DFT results

| Crystal | Space group | System | Theory | Remark | Result | measured |
|---|---|---|---|---|---|---|
| LaSnO(001) slab | No. 129 | slab: large | the study of adsorption in HSE06+D4 (starting from r²SCAN+rVV10's structures) | - | H* adsorption energy ΔE_ads (hybrid DFT, HSE06+D4) -1.03 eV | - |
| Pd7In5 | C2/m | (101) surface | r²SCAN | - | WF 4.4 eV | - |
| LiNd2Si2 | P4/mbm | (201) surface | r²SCAN | - | WF 3.4 eV | - |
| HfTiInN(101̄1) slab | No. 164 | - | r²SCAN | - | surface energy 1.6 J/m² | - |
| CsAg2In | Pmmn | - | r²SCAN | - | compression modulus 21 GPa | - |
| Y5TeSe4 | R-3m | - | r²SCAN+rVV10 | - | average volume per atom 25 Å3/atom | - |
| Zn3BeSe4 | P-43m | - | HSE | - | calculated band gap Eg 3.0 eV | - |
| SrGa₈Ge₃Br₃₂ | No. 12 | - | rev-vdW-DF2 | - | net magnetic moment μ 0.0 μ_B/atom | - |
| MgCd3Se4 | P-43m | - | r²SCAN | - | enthalpy of formation -0.9 eV per atom | - |
| Sr₃SbBO₃ | No. 194 | - | r²SCANh | - | calculated smallest direct gap 3.15 eV; calculated E_gap with SO coupling 2.90 eV; calculated density 4.37 g/cm3; E_compound − E_competing phases -59 meV per atom | - |
| PbMg₈Hg₈Cd₁₅Se₃₂ | No. 81 | gap: own, wavelength: 589, thickness: 500 | r²SCAN with independent particles and HSEsol's gap, where absorption reaches 1 per μm | by direct transitions alone, 0.64 eV above the indirect gap | photon energy at which the absorption coefficient reaches 1 μm⁻¹ 1.66 eV | - |
| Y₂NiRh₄B₄(001) slab | No. 69 | - | learned potential, on a structure that it relaxed and DFT didn't | - | ΔE_O* (MLFF energy and relaxation, not DFT-relaxed) -1.89 eV | - |
| LaCrSb₃ | No. 57 | - | r²SCAN+rVV10 | - | G 35 GPa; Young's modulus E 90 GPa | - |
| Fe₃Ni₄Al | No. 139 | - | r²SCAN | - | net magnetic moment μ 1.4 μ_B/atom | - |
| MnGaAl | P4/nmm | - | r²SCAN | - | calculated density 5.64 g/cm3; E_compound − E_competing phases 51 meV per atom; E_coh per atom 3.40 eV per atom; density of states at the Fermi energy 0.35 per eV per atom | - |
| ordered Sn₀.₂₅Ge₀.₇₅O₂(011) slab | No. 71 | - | r²SCAN | - | surface energy 1.2 J/m² | - |
| ZrSb | Fm-3m | - | r²SCAN | - | net magnetic moment μ 0.0 μ_B/atom | - |
| Ag₂SiP₂ | No. 122 | - | HSE | - | calculated band gap Eg 0.7 eV | - |
| CsSbTeO₆ | No. 74 | - | HSE | - | calculated band gap Eg 2.6 eV | - |
| In15TcSe16S8 | P1 | - | r²SCAN+rVV10 | - | enthalpy of formation -0.6 eV per atom | - |
| CuC6N4H6 | P21/c | - | r²SCAN+rVV10 | - | net magnetic moment μ 0.0 μ_B/atom | - |
| LiScSiO4 | Pnma | - | derived from HSE06, and from the study of self-trapping (r²SCAN, with the carrier's self-interaction removed), with any spin-orbit correction | - | calculated separation of the self-trapped hole level from the CBM (any SOC correction included in the gap) 4.54 eV | - |
| Hf3Ni5 | Cmcm | - | r²SCAN | with spin-orbit coupling | E_compound − E_competing phases 41 meV per atom | - |
| rock-salt SnAs | Fm-3m | (100) surface | r²SCAN | - | WF 4.3 eV | - |
| SnSb2Te4 | R-3m | - | rev-vdW-DF2 | - | calculated density 6.35 g/cm3; E_compound − E_competing phases 1 meV per atom | density = 6.493 g/cm³ (trigonal, calculated from lattice parameters) |
| AuInSe₂ | No. 121 | - | r²SCAN | - | G 9 GPa; Young's modulus E 23 GPa | - |
| Zr₃ZnN | No. 63 | - | GGA-PBEsol | - | G 81 GPa; Young's modulus E 205 GPa | - |
| LiV₄O₁₀(001) slab | No. 2 | on: anion | r²SCAN+U | - | adsorption energy of atomic hydrogen on a surface anion -0.64 eV | - |
| monoclinic GaAlO₃ | - | - | r²SCAN+rVV10 | - | G 95 GPa; Young's modulus E 246 GPa | - |
| Ti₃IrN | No. 74 | - | r²SCAN | - | average volume per atom 14 Å3/atom | - |
| MgIr4B4 | P42/n | (130) surface | r²SCAN | - | WF 5.1 eV | - |
| Hf₅Ge₃ | No. 193 | - | r²SCAN | - | calculated density 12.15 g/cm3; E_coh per atom 6.17 eV per atom; density of states at the Fermi energy 0.37 per eV per atom | - |